Computed values

Q: What does r2SCAN+U give for Sn2MnO6 (No. 136)?
A: The E_VBM − E_VBM(opposite spin) is 0.11 eV and the CBM offset between the two spin channels is 1.01 eV.

Task: estimate the r2SCAN+U+rVV10 result for WAgCl6 (No. 2).
Answer: E_VBM − E_VBM(opposite spin) 0.62 eV and CBM offset between the two spin channels 0.73 eV

Task: estimate the r2SCAN+rVV10 result for C6H12ClCuNO5 (Cc).
Answer: E_VBM − E_VBM(opposite spin) 0.09 eV and CBM offset between the two spin channels 3.05 eV

Task: estimate the r2SCAN+U result for KMnCl3·2H2O (P-1).
Answer: E_VBM − E_VBM(opposite spin) 1.11 eV and CBM offset between the two spin channels 0.36 eV

Q: What does r2SCAN+U give for RbGaUCl6 (P-31c)?
A: The E_VBM − E_VBM(opposite spin) is 0.54 eV and the CBM offset between the two spin channels is 0.89 eV.

Task: estimate the r2SCAN+U result for PbMnO4B (No. 62).
Answer: E_VBM − E_VBM(opposite spin) 1.43 eV and CBM offset between the two spin channels 1.17 eV

Task: estimate the r2SCAN+U result for NaMnSi2O6 (C2/c).
Answer: E_VBM − E_VBM(opposite spin) 1.32 eV and CBM offset between the two spin channels 2.23 eV

Task: estimate the r2SCAN+U result for Fe7O2F14 (No. 2).
Answer: E_VBM − E_VBM(opposite spin) 0.81 eV and CBM offset between the two spin channels 0.24 eV

Q: What does r2SCAN+U give for MoWMnO6 (No. 7)?
A: The E_VBM − E_VBM(opposite spin) is 0.19 eV and the CBM offset between the two spin channels is 0.52 eV.